CaMg2P2O8 (R3m) was studied in PBE, where its effective mass of electrons equals 0.43 m0. Within r2SCAN+rVV10, Sb4SSe2Te3 (Cm) (remark: doubtful: the gap is so narrow that the bands may be inverted) is found to have an effective mass of electrons of 0.16 m0. Within LDA, GaB3N3As (Cm) is found to have an effective mass of electrons of 0.73 m0. Ga4ScAl3O12 (P1) was studied in PBEsol, where its effective mass of electrons equals 0.33 m0. Within LDA, 2H-tungsten ditelluride is found to have an effective mass of electrons of 0.39 m0. An isolated sheet of NbScN2Br2 (Pmm2) (thickness 1 layer) was studied in LDA, where its effective mass of electrons equals 0.16 m0. Al2InGaO6 (R3) was studied in PBEsol, where its effective mass of electrons equals 0.31 m0. Within PBE, Y5Sc3In4N12 (I-4m2) is found to have an effective mass of electrons of 0.25 m0. Ba2Sr3Ta2Nb2O15 (P3m1) was studied in r2SCAN, where its effective mass of electrons equals 0.82 m0. Within mBJ, LuYSi2O7 (C2) is found to have an effective mass of electrons of 1.97 m0. ZrHfSr2O6 (C2/m) was studied in PBEsol, where its effective mass of electrons equals 0.61 m0. Within LDA, an isolated sheet of 3R-tungsten disulfide (thickness 1 layer) (remark: doubtful) is found to have an effective mass of electrons of 0.33 m0. Within PBE+D3(BJ), an isolated sheet of MoSSe (P6_3mc) (number of layers: 2) (remark: doubtful) is found to have an effective mass of electrons of 0.69 m0. Within PBE+D3(BJ), an isolated sheet of γ-indium monoselenide (R3m) (number of layers: 2) is found to have an effective mass of electrons of 0.15 m0. Al2InN3 (Cm) was studied in PBEsol+D3(BJ), where its effective mass of electrons equals 0.23 m0. HfGeSi2O8 (P2_1) was studied in PBEsol, where its effective mass of electrons equals 0.66 m0. Within AM05, NbTaY2O8 (Immm) is found to have an effective mass of electrons of 1.01 m0. Within PBEsol, Cd3ZnGe2Si2O12 (P1) is found to have an effective mass of electrons of 0.24 m0. WMoS2Te2 (Cm) was studied in LDA, where its effective mass of electrons equals 0.54 m0. In2Ga2AlP2As3 (Cm) was studied in LDA, where its effective mass of electrons equals 0.05 m0. An isolated sheet of Ga4Se3S (Cm) (thickness 1 layer) was studied in LDA, where its effective mass of electrons equals 0.18 m0. Within r2SCAN, NaLi3H4 (Pm-3m) is found to have an effective mass of electrons of 0.40 m0. Ge3Sn3N8 (Pm) was studied in PBEsol, where its effective mass of electrons equals 0.16 m0. LiNaS2 (P3m1) was studied in PBE+D3(BJ), where its effective mass of electrons equals 0.49 m0.